Calculated properties

[r2SCAN+rVV10] Sc₄AsTe₃ (space group Cmmm, #65): V/N = 24.0 Å^3/atom
[DFT-r2SCAN] Ni₂ZnAl (space group Fm3̄m, #225): V/N = 11.7 Å^3/atom